First-principles data

formula, symmetry, case, method, result
Ag12 Cu1 In3, P4/mmm, "neutral interstitial O atom (Oᵢ), 32-atom supercell", HSE03, N(E) within ~0.4 eV of EF 0.266 states/eV per atom
Hf1 Pd1 Si1, P2₁/m, "(010)-oriented surface, 3.9 Å thick", HSE12s, electron affinity 4.30 eV